formula & space group & system & theory & remark & result \\
\hline
InGa$_{3}$N$_{4}$ & P6$_{3}$mc, No. 186 & neutral N self-interstitial, 48-atom cell & HSE06 & - & calculated highest occupied to lowest unoccupied eigenvalue gap 1.421 eV; net μ$_{spin}$ per cell 1 μB; largest local magnetic moment (spin contribution) 0.249 μB \\
KNi2In9 & P6/mmm & - & PBEsol & - & calculated band gap 0.00 eV \\
Pd2Ni3 & C2/m & (100) surface, 3.7 Å film & r2SCAN & - & DOS within ~0.2 eV of E$_{F}$ 0.991 states/eV per atom; spin polarisation near the Fermi level -71.76 %; largest local magnetic moment (spin contribution) 1.047 μB \\
Ti$_{3}$Nb$_{2}$N$_{5}$ & Immm, No. 71 & - & PBE & doubtful: it includes the strain energy of another functional's geometry & ΔE$_{f}$ -1.37 eV atom⁻¹ \\